Simulation summary

SnO2 [I4/m], temperature: 300 / r2SCAN / share of the heat-carrying phonons' scattering that is by four-phonon collisions at 300 K by the Boltzmann equation in r2SCAN 4 % / free path beyond which half of the heat is carried at 300 K by the Boltzmann equation in r2SCAN 115.1 nm
rhombohedral PtHfSe$_2$S$_2$ [R$\bar{3}$m], temperature: 300 / r2SCAN+D4 / share of the heat-carrying phonons' scattering that is by four-phonon collisions at 300 K by the Boltzmann equation in r2SCAN 10 % / free path beyond which half of the heat is carried at 300 K by the Boltzmann equation in r2SCAN 114.8 nm
tetragonal LuSF [P4/nmm], temperature: 300 / r2SCAN / share of the heat-carrying phonons' scattering that is by four-phonon collisions at 300 K by the Boltzmann equation in r2SCAN 7 % / free path beyond which half of the heat is carried at 300 K by the Boltzmann equation in r2SCAN 17.6 nm